DFT results

r2SCAN with spin–orbit coupling run on tetragonal As1 Cu1 Ga2 S2 (space group I4̄m2, tetragonal) (remark: The undoped crystal's own electrons and holes change the coefficient by 10 μV/K or more up to 10¹⁹ per cm³ at 600 K and up to 10¹⁹ at 900 K, and the second set's often at heavier doping and lower temperature too. Those values, of which some even have their sign reversed, hang on the gap, and on giving electrons and holes the same relaxation time. r2SCAN usually makes a gap too narrow. HSE06 gives these bands a gap of 1.14 eV) finished: undoped Seebeck coefficient (300 K) = -420 μV/K, undoped Seebeck coefficient (600 K) = -204 μV/K, undoped Seebeck coefficient (900 K) = -138 μV/K
r2SCAN with spin–orbit coupling run on PtSnTe (space group Pca21) (remark: The undoped crystal's own electrons and holes change the coefficient by 10 μV/K or more up to 10¹⁹ per cm³ at 300 K, up to 10²⁰ at 600 K and up to 10²⁰ at 900 K, and the second set's often at heavier doping and lower temperature too. Those values hang on the gap, and on giving electrons and holes the same relaxation time. r2SCAN usually makes a gap too narrow. HSE06 gives these bands a gap of 0.17 eV) finished: undoped Seebeck coefficient (a, 300 K) = 27 μV/K, undoped Seebeck coefficient (a, 600 K) = 22 μV/K, undoped Seebeck coefficient (a, 900 K) = 9 μV/K, undoped Seebeck coefficient (b, 300 K) = 247 μV/K, undoped Seebeck coefficient (b, 600 K) = 194 μV/K, undoped Seebeck coefficient (b, 900 K) = 121 μV/K
HSE06 with spin–orbit coupling run on monoclinic Ge2 S2 Te1 (space group Cc, monoclinic) finished: undoped Seebeck coefficient (best conducting, 900 K) = -109 μV/K, undoped Seebeck coefficient (second, 900 K) = 356 μV/K, undoped Seebeck coefficient (third, 900 K) = -271 μV/K
r2SCAN with spin–orbit coupling run on monoclinic Pt1 Se4 Sn1 (space group C2/m, monoclinic) (remark: The undoped crystal's own electrons and holes change the coefficient by 10 μV/K or more up to 10¹⁹ per cm³ at 900 K, and the second set's often at heavier doping and lower temperature too. Those values hang on the gap, and on giving electrons and holes the same relaxation time. r2SCAN usually makes a gap too narrow. HSE06 gives these bands a gap of 0.99 eV) finished: undoped Seebeck coefficient (600 K) = 64 μV/K, undoped Seebeck coefficient (900 K) = 48 μV/K